Crystal; Symmetry; Case; Method; Remark; Result
Hf3Zr2C5(110); I4/mmm; 4.6-Å-thick slab; hybrid DFT (HSE06); -; computed band gap Eg 0.00 eV
ZnCdHg6Te8; Pm; -; N12; doubtful: it includes the strain energy of another functional's geometry; energy of mixing ΔE_mix (reference states: CdHg3Te4 and ZnHg3Te4, both in space group Pmn21) 1.783 meV atom⁻¹
TaNb5Co7; R3m; -; hybrid DFT (HSE06); -; formation energy per atom 0.22 eV per atom
RbLiTe; P4/nmm; neutral H in an interstitial position, simulation box of 48 atoms; hybrid DFT (HSE06); -; "computed largest eigenvalue gap in the neighborhood of the Fermi level 2.100 eV; computed occupied-unoccupied gap 0.993 eV; net magnetic moment of the simulation cell (spin only) 1 μ_B"
oP10-CrB4(001); -; 8.5-Å-thick slab; r2SCAN+rVV10; -; electron work function 4.81 eV
K2LiAs; Cmcm; neutral missing K atom, simulation box of 32 atoms; DFT (PBEsol); doubtful: the moment doesn't fit the electron count, so bands are partly filled on this k-mesh; "net magnetic moment of the simulation cell (spin only) 0.752 μ_B; largest atomic spin magnetic moment 0.122 μ_B"
Rh2Co5; R-3m; -; DFT (PBEsol); -; "a-axis length 2.558 angstrom; cell length c 42.90 angstrom; mass density 10.26 g/cc; mean nearest-neighbor separation 2.466 angstrom; shortest interatomic distance d_min 2.417 angstrom"
NbCuTe2(001); P2_1/m; 6.9-Å-thick slab; DFT (PBEsol); -; density of states N(E) averaged over approximately EF ± 0.2 eV 0.277 states/eV per atom
MnPt5; C2/m; -; PBEsol+DMFT; not the ground state; "largest persistent d-electron local moment in the paramagnet 4.000 μ_B; largest unscreened (instantaneous) d-shell local moment 4.098 μ_B"
TaMo4Se10; P1; W substituting for Mo (site 3 of 4), 1 in 8; r2SCAN+D3(BJ); doubtful: it includes the strain energy of another functional's geometry; substitutional energy 0.42 eV
Ta3Al2C; P4_132; Be substitutional on Al, substitution level 1/8; DFT (r2SCAN); -; "a-axis length 7.035 angstrom; ⟨dNN⟩ (dopant site, 12-fold coordination) 2.827 angstrom; lattice volume change on a per-atom basis -1.020 %"
HgZn2Te3; I-4m2; -; PET-MAD-S 1.6 (machine-learned potential); -; formation energy per atom -0.46 eV per atom
Mn2Ir2Co2GaSi; P-4m2; Cu substitutional on Ga, substitution level 1/4; DFT (r2SCAN); -; substitutional energy 1.68 eV
AuSn2; C2/c; -; DFT (PBEsol); -; density of states N(E) averaged over approximately EF ± 0.2 eV 0.402 states/eV per atom
Ga2Al3N2P3; P1; Ge substitutional on Al (site 2 of 3), substitution level 1/9; SCAN+rVV10; -; computed occupied-unoccupied gap 0.000 eV
ScZr3Pd12; P4/mmm; In substitutional on Pd (site 4 of 5), substitution level 1/24; optPBE-vdW; doubtful: it includes the strain energy of another functional's geometry; substitutional energy 1.83 eV